Calculated properties

[r2SCAN meta-GGA] orthorhombic cobalt nickel telluride CoNi2Te2 (Ibam), (010) surface, 10.4 Å thick layer: DOS near E_F (about ±0.2 eV) = 0.688 states/eV per atom
[r2SCAN-L] cubic SnAu intermetallic (Pm-3m): DOS near E_F (about ±0.2 eV) = 0.430 states/eV per atom, average Fermi velocity = 12.56 10⁵ m/s
[GGA-PBEsol] Li2CuSn2, (001) film, about 10 Å thick, with Zn for the outermost Li (remark: doubtful): DOS near E_F (about ±0.2 eV) = 0.497 states/eV per atom
[vdW-DF-C09] rhombohedral AuAg4 intermetallic (R-3m), (10-11) surface, 4.9 Å thick layer: DOS near E_F (about ±0.2 eV) = 0.270 states/eV per atom
[r2SCAN meta-GGA] Hf2Au3 (P4/nmm), (001) surface, 14.9 Å film: DOS near E_F (about ±0.2 eV) = 1.046 states/eV per atom
[HSE06 hybrid DFT] rhombohedral SrAu3 intermetallic (R-3m), (11-20) surface, 11.7 Å thick layer: DOS near E_F (about ±0.2 eV) = 0.291 states/eV per atom
[GGA-PBEsol] orthorhombic Pd2Al intermetallic (Pnma), (001) surface, 7.8 Å thick layer: DOS near E_F (about ±0.2 eV) = 0.347 states/eV per atom
[r2SCAN meta-GGA] trigonal Nb3V4Sn2 intermetallic (P-3m1): DOS near E_F (about ±0.2 eV) = 1.050 states/eV per atom
[DFT-LDA] IrNiSi (P4/nmm), (100) surface, 12.2 Å film: DOS near E_F (about ±0.2 eV) = 0.810 states/eV per atom
[HSE06 hybrid DFT] tetragonal ScHfZn2 intermetallic (P4/mmm): DOS near E_F (about ±0.2 eV) = 0.489 states/eV per atom, average Fermi velocity = 4.249 10⁵ m/s
[AM05] tetragonal TiAuAl intermetallic (I4mm), (110) surface, 8.3 Å thick layer: DOS near E_F (about ±0.2 eV) = 0.949 states/eV per atom
[GGA-PBEsol] tetragonal Fe3Al intermetallic (I4/mmm), (100) surface, 8.0 Å thick layer: DOS near E_F (about ±0.2 eV) = 1.017 states/eV per atom, spin polarisation near the Fermi level = -36.93 %, largest single-site spin moment (m_max) = 2.412 μ_B